Task: estimate the LAK ΔSCF on r2SCAN geometries result for a Ga atom (neighbours O at 1.81, 1.84, 1.85 and 1.94 Å; nearest metal Zn at 2.93 Å) in reduced-density amorphous InGaZnO4 (ρ = 5.24 g cm⁻³) (defect-free, quenched sample 7) (remark: not checked against measurements; a learned potential made the glass).
Answer: ΔBE(Ga 2p) relative to the Ga mean in the defect-free film 0.07 eV

Task: estimate the HSE06 ΔSCF on r2SCAN geometries result for V(Ga) in monoclinic gallium oxide (charge -3, on the Ga site with 4 O at 1.84 to 1.87 Å, atom: Ga with 6 O at 1.94 to 2.01 Å, part of the defect) (remark: such values missed their lab check, which had only other elements).
Answer: Ga 2p BE shift referenced to the mean over Ga sites in the pristine host -1.88 eV